Task: estimate the r2SCAN meta-GGA result for InGa6P7 (Imm2) (remark: without LO-TO splitting).
Answer: maximum zone-center phonon frequency (no LO-TO splitting) 388 cm⁻¹

Task: estimate the HSE06 hybrid DFT result for In2BBi3 (Cm).
Answer: computed energy band gap 0.00 eV